polar orthorhombic HfO2 (space group Pca21), Y–N defect pair (Y_Hf–N_O), charge +2, at a 3-fold site of O, C1 symmetry, local vibrational mode: the only one by r²SCAN (remark: its lab check passed, but had no case like this) -> harmonic wavenumber 937 cm-1, harmonic wavenumber (¹⁵N in place of ¹⁴N at the defect's N) 916 cm-1
w-AlN, W at the Al position, charge +2, 1 unpaired electron, no free-carrier scattering, averaged over directions by PBEsol (partly with r2SCAN force constants) + T-matrix and Boltzmann transport (remark: the same calculation in r2SCAN missed its lab check on dopants that give free carriers; the defect's scattering is probably a little low; leaves out scattering by the defect's spin or reorientation; rough, as it's largely extrapolated to long waves; from a small supercell, whose images affect the defect strongly; the force constants are rough; sensitive to a small gap between the defect's levels) -> lattice thermal conductivity at 300 K (1e21 defects/cm³) 20.6 W/(m K)
amorphous InGaZnO4 with 6.9 OH per nm², band of the symmetric C-H stretch of CH2 bonded to C and O (3 modes per cell) at the reacting site after the step O-H* + Si(OEt)4 → O-Si(OEt)3* + EtOH, 1.2 nm² cell by r2SCAN+rVV10 (remark: not checked against measurements; one small patch, and a learned potential made the glass; the product may have lower forms) -> infrared intensity (per cell, field normal to the surface) 19 km/mol
bare Mo(100) following bromine adsorption, 15.2 × 10¹⁴ cm⁻² Br added, reaction 1/2 Br2(g) → Br(surface), 0.79 nm² cell by rev-vdW-DF2//r2SCAN+rVV10 (remark: r2SCAN+rVV10 missed its lab check; a rebuilt layer, which a real surface needn't reach; r2SCAN+rVV10's magnetism here may be an artefact) -> mean reaction energy (from zero up to this coverage) -1.77 eV, mean reaction energy (from 10.1 per nm² up to this coverage) -0.46 eV
hexagonal tantalum nitride (TaN) (space group P-6m2), vacancy-assisted Hf migration, on Ta's site, paired with a vacancy of Ta by r²SCAN (remark: this method missed its lab check) -> activation energy of diffusion at a fixed vacancy concentration 3.58 eV
orthorhombic molybdenum carbide (Mo2C) (space group Pbcn), vacancy-assisted Ag migration, on Mo's site, paired with a vacancy of Mo, axes a < c < b by optB86b-vdW on r2SCAN geometries (remark: not checked against measurements) -> solute-vacancy binding energy (positive if they attract) 0.48 eV
SiH3N(CH3)2* → N(CH3)2* + SiH3* on F-precovered, Si-terminated TaSi2(10-12) (15.7 F/nm²), 1.53 nm² cell by harmonic transition-state theory on RPBE//rev-vdW-DF2 (remark: the layer has a lower arrangement that the search missed; the barrier may be too high, as the path starts above the reactants' lowest state; the surface itself rearranges; counts from the reactant's rearranged layer; the top may be too high, as its layer is in a higher form than the reactant's; the search may have missed a lower arrangement of the layer; may include a further rebuilding of the surface; only an estimate, as no saddle converged; may be too fast, as any rise to the separated fragments isn't counted) -> log10 of the reaction probability per collision from the gas (300 °C, if the layer doesn't block it) -30.4
(01-12)-oriented InF3 surface, ligand transfer F* + GaCl3 → Cl* + GaFCl2, which hands Cl to a top In atom (originally bonded to 6 F), 1.17 nm² cell by HSE06-D3(BJ)//r2SCAN+rVV10 (remark: r2SCAN+rVV10 missed its lab check on barriers; a higher saddle may lie on the way) -> activation barrier (from the adsorbed state) 0.85 eV, transition-state energy (relative to the separated reactants) -0.85 eV, reverse barrier (from the adsorbed products) 0.14 eV
reaction GeH(OH)2-GeH3 + NH2O⁻ (Ge-Ge cleavage, aqueous, Ge cluster model), 3 further explicit waters, etchant at 1 mol/L, associative path by r2SCAN-D4/SMD//B3LYP-D4 (remark: this method missed its lab check) -> Gibbs energy of the reactant complex relative to the separated reactants (25 °C) -4.4 kJ/mol, Gibbs energy of the first intermediate relative to the separated reactants (adduct, 25 °C) 4.7 kJ/mol, Gibbs energy of the second transition state relative to the separated reactants (Ge-Ge breaks, 25 °C) 65.4 kJ/mol, Gibbs energy of the second intermediate relative to the separated reactants (with the bond broken and a new group on the center, 25 °C) 45.3 kJ/mol, Gibbs energy of the third transition state relative to the separated reactants (H transfer, 25 °C) 54.1 kJ/mol, Gibbs energy of the product complex relative to the separated reactants (25 °C) -0.9 kJ/mol
V_O defect in the interface region of GeO2 on Ge(001), 2.1 Å into the amorphous GeO2 from interface 1, total charge +1, reaction: Ge-H-Ge → Ge-Ge + H on a nearby anion by r2SCAN + transition-state theory with a kT/h prefactor (remark: one path at one site in one model; the products have a lower arrangement; not checked against measurements) -> log10 of the zero-point-corrected reverse rate per second (at 125 °C) -15.3, log10 of the zero-point-corrected reverse rate per second (at 400 °C) -3.5
Rh(acac)3* + O* → Rh(acac)2* + CH3C(O)2CHC(CH3)O* step on rhodium (211), acac: acetylacetonate by harmonic transition-state theory on optB88-vdW//rev-vdW-DF2 (remark: the same calculation in rev-vdW-DF2 missed its lab check on barriers; only an estimate, as no saddle converged) -> log10 of the forward rate constant in s⁻¹ (200 °C, per site at unit coverages) -11.9, log10 of the forward rate constant in s⁻¹ (300 °C, per site at unit coverages) -7.5, log10 of the forward rate constant in s⁻¹ (400 °C, per site at unit coverages) -4.4, log10 of the backward rate constant in s⁻¹ (300 °C, per site at unit coverages) -18.1
m-ZrO2, Hf–Ga defect pair (Hf_Zr–Ga_Zr), charge 0, spin 1/2, about C1 symmetry, nucleus: Zr with 7 O at 2.03 to 2.28 Å, 2.28 Å from the atom with the most spin by HSE (remark: a lower, rearranged state exists; the isotropic part is numerically unsure by about 3 MHz; the isotropic part lacks core polarization) -> principal ⁹¹Zr hyperfine value (smallest in size) 8.87 MHz, principal ⁹¹Zr hyperfine value (middle in size) 9.39 MHz, principal ⁹¹Zr hyperfine value (largest in size) 11.0 MHz
hydroxylated α-quartz SiO2(0001) (9.7 geminal silanols/nm²), ordered monolayer of the aminosilane C10H12F5NSi (O-H* + R-SiMe2(NMe2) → O-SiMe2R* + HNMe2, R = pentafluorophenyl), 2.44 molecules per nm², 2 per cell by BEEF-vdW on rev-vdW-DF2 geometries (remark: not checked against measurements) -> reaction energy per molecule (from the uncoated surface and the gas, negative if favourable) -0.42 eV
reaction Ir(hfac)(CO)2* → Ir(CF3C(O)CC(CF3)O)(CO)2* + H* on Ir(211) precovered with 7.7 NH per nm², 1.82 nm² cell, hfac: hexafluoroacetylacetonate by rev-vdW-DF2 (remark: this method missed its lab check on clean surfaces' barriers; an adsorbed state may be short-lived; it may split as it lands; the barrier may be far too high, as the path may not begin at the reactant's lowest pose) -> activation barrier from the adsorbed reactant 1.46 eV
interstitial Ir atom in sp²-bonded a-BN, charge 0, mean over cells' lowest sites by r²SCAN (remark: this method missed its lab check; the glass is a bond-switching model; the guest binds to a flaw of the glass in some cells) -> distance from Ir to its nearest atom 1.99 Å
Hf-site In near the a-HfO2/a-InGaZnO4 interface, 5.7 Å into the amorphous HfO2 from interface 1, at a site bonded to 7 O by HISS (remark: one site in one model; a metastable level in HSE06; the same calculation in HSE06 missed its lab check) -> transition level above valence band of amorphous InGaZnO4 (0/-1) 1.60 eV
Sb-substituted Si3Ge (P-4m2, 0.521% of Si atoms replaced, dopant density 1.9×10²⁰ cm⁻³), ordered alloy, periodic array of neutral dopants, site beside 2 Si and 2 Ge, at the undoped r2SCAN lattice, site symmetry mm2, no spin-orbit coupling by LAK on r2SCAN geometries (remark: the same calculation in HSE06 missed its lab check; another form is close in energy, and other methods may prefer it) -> calculated change in the band gap (undoped host with as many electrons in jellium) 0.002 eV
pristine Cu(110), Cl atom (bonded to 2 Cu of the surface) of the adsorbed product of the step MoCl5 → MoCl4* + Cl*, coverage 0.93 per nm² by PBEsol ΔSCF on r2SCAN+rVV10 geometries (remark: not checked against measurements; the product may have lower forms) -> core-level Cl 2p3/2 binding-energy shift (relative to Cl bonded to H in gaseous HCl, after adding the adsorbate-free surface's work function) -4.73 eV
B1 MgO, N–Li defect pair (N_O–Li_Mg), charge +3, spin 1/2, about Cs symmetry, nucleus: Mg with 6 O at 2.03 to 2.42 Å, 3.23 Å from the atom with the most spin, mean of 2 alike by HSE (remark: the isotropic part lacks core polarization) -> isotropic ²⁵Mg hyperfine coupling a -0.26 MHz, axial ²⁵Mg hyperfine coupling b (A∥ = a + 2b) -0.17 MHz
amorphous SiO2 on amorphous InGaZnO4 (model 2), O atom (bonded to 2 Ga at 1.96 to 2.09 Å, 1 Zn at 1.98 Å and 1 In at 2.08 Å; 2.5 Å from the defect's centre; 3.4 Å into the amorphous InGaZnO4 from the interface) at an O vacancy with 2 N in place of 2 O beside it (charge 0; 2.6 Å into the amorphous InGaZnO4 from the interface) in a stack by r2SCAN ΔSCF on HSE06 geometries (remark: atoms' shifts narrowly missed their lab check; one small model of the interface; includes a wider rearrangement of the stack; atoms move off their sites) -> core-level O 1s binding-energy shift (relative to the mean line inside the amorphous InGaZnO4 without the defect) 0.06 eV
the reaction Al(CH3CH(CH2)CH3)2F* → Al(CH3CH(CH2)CH3)2* + F* on Al-terminated NiAl(100) by rev-vdW-DF2 -> Al-F distance in the transition state (breaking bond) 3.42 Å, magnitude of the transition state's imaginary frequency (rigid slab) 25 cm-1, zero-point correction to the forward barrier -0.02 eV
pristine Pd(111), Si atom (in Cl3Si; bonded to 3 Cl, and to 3 Pd of the surface) of reacted SiHCl3 (split into Cl3Si (on Pd) and H (on Pd)), coverage 0.95 per nm² by RPBE ΔSCF on r2SCAN+rVV10 geometries (remark: its lab check passed, but had no case like this; other products may be lower) -> core-level Si 2p3/2 binding energy (from the Fermi level, calibrated to one measured line) 101.04 eV
a-InZnO (In:Zn = 1:5), O atom (bonded to 1 In and 3 Zn at 1.98 to 2.28 Å), defect-free, quenched sample 6 by r2SCAN with semicore states (remark: such values missed their lab check; a learned potential made the glass; the sign means little, as η is near 1) -> quadrupole coupling C_Q of ¹⁷O 2.74 MHz
aqueous cleavage of the Si-Si bond of SiH-Si at a corner of a ten-atom cage cut from silicon and capped with H, as on a (111) face (a cluster model of silicon) by acid hydrolysis with H3O⁺, 3 further explicit waters, etchant at 1 mol/L, an alternative to the lowest path found, dissociative path by ωB97M-V/C-PCM//B3LYP-D4 (remark: this method missed its lab check; rough, as a constrained structure stands in for a saddle; probably too high, as the hydronium must stay beside the bond) -> Gibbs energy barrier at 25 °C (largest rise from the reactants or any minimum reached first) 212.5 kJ/mol